Simulation summary

| formula | system | method | remark | quadrupole coupling C_Q of ¹⁷O [MHz] |
|---|---|---|---|---|
| amorphous InGaZnO4 | O atom (bonded to 2 In and 1 Ga; 3.86 Å from the defect) at an O vacancy holding two H (charge +2; as one H on metal and a hydroxyl; the missing O was bonded to 2 Ga and 1 Zn; nearest metals Ga at 1.8 Å, Ga at 1.9 Å, Zn at 2.5 Å, Zn at 3.9 Å and Ga at 3.9 Å) | LAK on r2SCAN geometries | such values missed their lab check; a learned potential made the glass | 4.99 |